Computed values

Calculations on gaseous GaMeCl (name: chloro(methyl)gallium) with G0W0@ωB97X-D3(BJ)//ωB97X-D3(BJ) (remark: not checked against measurements) yield a binding energy of the occupied level numbered 1 from the HOMO, degenerate sets counted once of 8.2 eV, a binding energy of the occupied level numbered 2 from the HOMO, degenerate sets counted once of 11.0 eV, a binding energy of the occupied level numbered 3 from the HOMO, degenerate sets counted once of 11.4 eV, a binding energy of the occupied level numbered 4 from the HOMO, degenerate sets counted once of 11.5 eV, a binding energy of the occupied level numbered 5 from the HOMO, degenerate sets counted once of 11.9 eV and a binding energy of the occupied level numbered 6 from the HOMO, degenerate sets counted once of 14.1 eV.
Calculations on gaseous MoClBr4 (name: tetrabromochloromolybdenum) with G0W0@ωB97X-D3(BJ)//ωB97X-D3(BJ) (remark: not checked against measurements) yield a binding energy of the occupied level numbered 1 from the HOMO, degenerate sets counted once of 9.2 eV, a binding energy of the occupied level numbered 2 from the HOMO, degenerate sets counted once of 9.4 eV, a binding energy of the occupied level numbered 3 from the HOMO, degenerate sets counted once of 9.6 eV, a binding energy of the occupied level numbered 4 from the HOMO, degenerate sets counted once of 10.3 eV, a binding energy of the occupied level numbered 5 from the HOMO, degenerate sets counted once of 10.5 eV and a binding energy of the occupied level numbered 6 from the HOMO, degenerate sets counted once of 11.0 eV.
With G0W0@ωB97X-D3(BJ)//ωB97X-D3(BJ), we obtain for gaseous PO2I (name: iododioxophosphorus) a binding energy of the occupied level numbered 1 from the HOMO, degenerate sets counted once of 11.1 eV, a binding energy of the occupied level numbered 2 from the HOMO, degenerate sets counted once of 11.5 eV, a binding energy of the occupied level numbered 3 from the HOMO, degenerate sets counted once of 12.5 eV, a binding energy of the occupied level numbered 4 from the HOMO, degenerate sets counted once of 12.9 eV, a binding energy of the occupied level numbered 5 from the HOMO, degenerate sets counted once of 13.0 eV and a binding energy of the occupied level numbered 6 from the HOMO, degenerate sets counted once of 15.2 eV.
Calculations on gaseous Mo(CO)4(OH2) (name: aquatetracarbonylmolybdenum) with G0W0@ωB97X-D3(BJ)//ωB97X-D3(BJ) (remark: not checked against measurements) yield a binding energy of the occupied level numbered 1 from the HOMO, degenerate sets counted once of 7.6 eV, a binding energy of the occupied level numbered 2 from the HOMO, degenerate sets counted once of 7.8 eV, a binding energy of the occupied level numbered 3 from the HOMO, degenerate sets counted once of 13.3 eV, a binding energy of the occupied level numbered 4 from the HOMO, degenerate sets counted once of 13.7 eV, a binding energy of the occupied level numbered 5 from the HOMO, degenerate sets counted once of 14.0 eV and a binding energy of the occupied level numbered 6 from the HOMO, degenerate sets counted once of 14.4 eV.